DFT results

- Ni3Ga [I4/mmm]: AM05 (remark: doubtful: the average over energy may be far from the value at the Fermi level itself, and can even change the other way) average DOS within approximately ±0.2 eV of the Fermi level 1.278 states/eV per atom
- TaMo8 intermetallic [I4/mmm]: optPBE-vdW average DOS within approximately ±0.2 eV of the Fermi level 0.578 states/eV per atom
- Ca2Pt2Al intermetallic [Immm]: MN15-L average DOS within approximately ±0.2 eV of the Fermi level 0.418 states/eV per atom
- Sb [R-3m]: MGGAC average DOS within approximately ±0.2 eV of the Fermi level 0.153 states/eV per atom
- AgCu3S2 (silver copper sulfide) [R-3m], on the lattice of NaCu3S2: DFT (PBEsol) average DOS within approximately ±0.2 eV of the Fermi level 0.098 states/eV per atom
- RuNiCu3Al5 intermetallic [P4mm]: DFT (r2SCAN) average DOS within approximately ±0.2 eV of the Fermi level 0.205 states/eV per atom, c12 131.0 GPa, c13 115.5 GPa, c44 116.1 GPa
- Hf2WS5Te [P3m1]: r2SCAN+rVV10 (remark: doubtful) average DOS within approximately ±0.2 eV of the Fermi level 0.245 states/eV per atom
- NbW4Cr5 intermetallic [P4/mmm]: DFT (PBEsol) average DOS within approximately ±0.2 eV of the Fermi level 0.672 states/eV per atom, Hill shear modulus 123.8 GPa, E_Hill 324.4 GPa, c11 516.8 GPa, c12 166.2 GPa, c13 171.1 GPa
- Sr2MnNbO6 (strontium manganese niobium oxide) [Fm-3m]: DFT (PBEsol) average DOS within approximately ±0.2 eV of the Fermi level 0.207 states/eV per atom, spin polarization near E_F -92.41 %, max. atomic spin moment m_s 1.954 Bohr magnetons
- Sc4ZrLi5 [P4/mmm]: r2SCAN+D3(BJ) average DOS within approximately ±0.2 eV of the Fermi level 1.155 states/eV per atom
- Hf5Ni3 intermetallic [P4/mmm], on the lattice of Ti5Ni3: DFT (r2SCAN) average DOS within approximately ±0.2 eV of the Fermi level 0.753 states/eV per atom
- FeS [P-6m2]: PBEsol+SOC (remark: not the ground state) average DOS within approximately ±0.2 eV of the Fermi level 0.936 states/eV per atom, max. atomic spin moment m_s 2.155 Bohr magnetons, largest absolute orbital contribution to an atom's magnetic moment 0.036 Bohr magnetons [experiment: FeS (hexagonal): ordered moment = 4 μB (for Fe, neutron diffraction)]